Computed values

Pnma NiSi(010) ∥ TaN(0001) (WC-type, Ta-terminated) coincidence interface with Al on an Si site (solute at its lowest-energy site, one per 1.42 nm², with TaN strained 3.5% and -3% to fit a 5:19 surface-cell match at 7.4° rotation) was studied in r2SCAN (remark: an idealized interface, with no sites tried inside the TaN), where its solute-to-nearest-Ni distance for the Al solute equals 2.36 Å, its solute-to-nearest-Si distance for the Al solute equals 2.62 Å, its solute-to-nearest-Ta distance for the Al solute equals 2.65 Å, its atoms-in-molecules (AIM) charge of the Al solute atom equals 1.68 e and its Voronoi volume of the Al solute equals 13.9 Å3.